First-principles data

- TlAsP2S6 (space group P2_1, No. 4): PET-MAD-S 1.6 (machine-learned potential) formation enthalpy -0.4 eV/atom
- Zr4SiN5 (space group R-3m, No. 166): PET-OMAD-S (machine-learned potential) formation enthalpy -1.5 eV/atom
- RuMoNb6 (space group Cmmm, No. 65): MS-PBEl (remark: doubtful: it includes the strain energy of another functional's geometry) relative energy vs. I4/mmm ordering 1.133 meV/atom
- Ga2Nb2ZrHf (space group P4/nmm, No. 129): MS2 (remark: doubtful: it includes the strain energy of another functional's geometry) formation enthalpy -0.5 eV/atom
- Al3CuCo (space group I4mm, No. 107): DFT-PBEsol electronic DOS in a window of about ±0.2 eV centered on the Fermi energy 0.523 states/eV per atom
- SnPbGe4Si10 (space group Amm2), +0.75% biaxial strain in the (010) plane: DFT-HSE06 calculated bandgap 0.9 eV
- Mn2HfPb3O9 (space group P-3m1, No. 164): rSCAN (remark: doubtful: it includes the strain energy of another functional's geometry) formation enthalpy -2.1 eV/atom
- AlTi7N2 (space group Fm-3m, No. 225): MACE-MPA-0 (machine-learned potential) speed of sound (longitudinal, polycrystalline) 7.540 km/s, polycrystalline transverse sound velocity 4.223 km/s, Debye temperature from elastic constants 577.6 K
- TaW5Re (space group Fmm2): DFT-HSE06 mean atomic volume 16 Å³/atom
- BeCN2 (space group I-42d, No. 122): DFT (LDA) calculated direct gap Eg,dir 4.261 eV
- MgBeMn2Te4 (space group R3m): DFT-HSE06 (remark: not the ground state) second-order elastic constant C44 12.40 GPa, largest local spin magnetic moment μ_spin 4.663 μ_B, Poisson's ratio (Voigt–Reuss–Hill average) 0.340, speed of sound (longitudinal, polycrystalline) 3.742 km/s, polycrystalline transverse sound velocity 1.845 km/s, Debye temperature from elastic constants 197.5 K
- Au2GeO3 (space group P21/m): GAM (remark: doubtful: it includes the strain energy of another functional's geometry) formation enthalpy -0.5 eV/atom
- MnPdAuFe (space group I-4m2, No. 119): DFT-r2SCAN net spin moment 0.2 Bohr magnetons per atom
- Ga6AuCa (space group P4/mmm, No. 123), +1.5% biaxial strain parallel to (001): MACE-MPA-0 (machine-learned potential) mean atomic volume 21 Å³/atom
- GeSiO4 (space group Fdd2), +3% uniaxial strain along [001], other dimensions held: vdW-DF-cx average electron effective mass 0.55 m_0
- CoIrSc2 (space group P4/mmm, No. 123), P4/mmm atomic arrangement with 33% mixed pairs: PBEsol+DMFT maximum dynamically screened moment of a d shell in the paramagnetic state 0.247 μ_B, largest instantaneous d-shell magnetic moment 1.428 μ_B, effective mass enhancement 1.387